DFT results

formula & space group & system & method & remark & result \\
\hline
Pr3Th5As8 & No. 166 & sulfur in an interstitial position & r2SCAN+rVV10 & 4f moments left out & volume that one added S atom takes up 22.8 Å³; change of the cell's net moment with one S atom added 0.00 μB \\
Mn3CoSi4 & No. 146 & sulfur in an interstitial position & r²SCAN & with one Si atom pushed out of its site & volume that one added S atom takes up 21.2 Å³ \\
Ti2InN MAX phase & - & sulfur in an interstitial position & r²SCAN & - & volume that one added S atom takes up 30.0 Å³; change of the cell's net moment with one S atom added 0.00 μB \\
Ti2SiC & P63/mmc & interstitial S & r²SCAN & - & volume that one added S atom takes up 11.5 Å³; change of the cell's net moment with one S atom added 0.00 μB \\
Zr2BN & Cmcm & interstitial S & r²SCAN & - & volume that one added S atom takes up 16.7 Å³; change of the cell's net moment with one S atom added 0.00 μB \\
Zr6C3O2 & No. 12 & sulfur in an interstitial position & r²SCAN & - & volume that one added S atom takes up 13.9 Å³; change of the cell's net moment with one S atom added 0.00 μB \\
Ni2Si3 & No. 194 & sulfur in an interstitial position & r²SCAN & with one Si atom pushed out of its site & volume that one added S atom takes up 17.4 Å³ \\
CaCu6O8 & No. 225 & sulfur in an interstitial position & r²SCAN & - & volume that one added S atom takes up 63.1 Å³; change of the cell's net moment with one S atom added 2.12 μB \\